Compound	Symmetry	Functional	Result
KNa2P	Fm-3m, #225	HSE12	calculated E_g 2.00 eV
C49 zirconium disilicide	-	HSE	D(E) averaged from about 0.2 eV below to about 0.2 eV above E_F 0.196 states/eV per atom
Sc3GaAlN5	I4mm, #107	mTASK	orientationally averaged effective hole mass (harmonic average) 0.348 m₀
Y2Se2Te	Immm, #71	r²SCAN	atomic volume 32.2 Å³ per atom